First-principles data

| crystal | symmetry | theory | result |
|---|---|---|---|
| Gd2LuNi3Pb3 | Amm2 | r2SCAN | energy of formation -0.4 eV per atom |
| PaFe | Cmcm | r2SCAN | density 13.34 g/cm³; energy above competing phases 6 meV/atom; cohesive energy 5.53 eV/atom; states at Fermi level 0.78 per eV per atom |
| Li2CdCl4 | P21/m | r²SCAN+rVV10 | density 2.94 g/cm³; energy above competing phases 43 meV/atom; cohesive energy 3.19 eV/atom |
| Ca2MnOsO6 | P21/c | r2SCAN | density 6.26 g/cm³; cohesive energy 5.59 eV/atom; states at Fermi level 0.134 per eV per atom |
| TlCd2AuTe3 | Cmcm | r²SCAN+rVV10 | energy of formation -0.3 eV per atom |
| SrAgSF | P4/nmm | r²SCAN+rVV10 | net moment 0.0 μB per atom |
| IrSi3BAs4 | P1 | LDA | energy of formation -0.3 eV per atom |
| VMoCl6 | Fdd2 | r²SCAN+U+rVV10 | largest atomic moment 2.15 μB; magnetisation 0.31 T; lead of parallel spins over the best other order 0.8 meV per magnetic atom |